First-principles data

We ran PBEsol on CaPd4Bi2 (P4_2/mnm, no. 136) and found that its mean density of states in a window of roughly ±0.4 eV centred on E_F is 0.529 states/eV per atom, its Voigt–Reuss–Hill shear modulus is 23.50 GPa, its VRH-averaged elastic modulus E is 65.47 GPa, its elastic modulus C11 is 106.5 GPa, its elastic modulus C12 is 92.28 GPa and its elastic modulus C13 is 95.03 GPa.
We ran r2SCAN+SOC on Bi on the Sn site in RuAgSn4 (Fmmm, no. 69) (1 in 16) and found that its mean density of states in a window of roughly ±0.4 eV centred on E_F is 0.337 states/eV per atom.
We ran r2SCAN on Fe on the Mn site in YMnCo4 (F-43m, no. 216) (1 in 4) and found that its mean density of states in a window of roughly ±0.4 eV centred on E_F is 0.861 states/eV per atom, its spin polarization near the Fermi level is -64.54 %, its net μ_spin per cell is 39.34 Bohr magnetons and its maximum atom-resolved spin moment is 3.968 Bohr magnetons.
When a neutral Hf-on-In antisite in HfTi2In (P4/mmm) (32-atom cell) is calculated with r2SCAN, the mean density of states in a window of roughly ±0.4 eV centred on E_F is 1.120 states/eV per atom.
We ran vdW-DF2 on Ni on the Co site in TiRhCoIn (I-4m2, no. 119) (1 in 8) and found that its mean density of states in a window of roughly ±0.4 eV centred on E_F is 0.700 states/eV per atom, its spin polarization near the Fermi level is 7.09 %, its net μ_spin per cell is 1.988 Bohr magnetons and its maximum atom-resolved spin moment is 0.983 Bohr magnetons.
When substitutional Lu (site 2 of 2) in 4H hexagonal elemental silver (1 in 36) is calculated with BLYP (remark: doubtful), the mean density of states in a window of roughly ±0.4 eV centred on E_F is 0.274 states/eV per atom.
We ran PBEsol on La on the Yb site (site 1 of 3) in Yb7Au3 (P6_3mc, no. 186) (1 in 28) (remark: doubtful: two programs disagree under PBEsol) and found that its mean density of states in a window of roughly ±0.4 eV centred on E_F is 6.345 states/eV per atom.
We ran mBEEF on neutral Mg on the Sn site in MgLaSn (P4/nmm, no. 129) (24-atom cell) and found that its mean density of states in a window of roughly ±0.4 eV centred on E_F is 0.754 states/eV per atom.
We ran PBEsol on a neutral Cr interstitial in TiCrC (R3m) (36-atom cell) and found that its mean density of states in a window of roughly ±0.4 eV centred on E_F is 0.802 states/eV per atom.
When PdNiAuIn2 (P3m1, no. 156) is calculated with PBEsol, the mean density of states in a window of roughly ±0.4 eV centred on E_F is 0.470 states/eV per atom.
When Co on the Ni site (4-fold site) in AuNi5Te8 (I-4m2, no. 119) (1 in 10) is calculated with PBEsol, the mean density of states in a window of roughly ±0.4 eV centred on E_F is 0.615 states/eV per atom.
When neutral Sb on the Ni site (site 1 of 2) in Ni6InSb (P-6m2, no. 187) (24-atom cell) is calculated with r2SCAN, the mean density of states in a window of roughly ±0.4 eV centred on E_F is 0.710 states/eV per atom.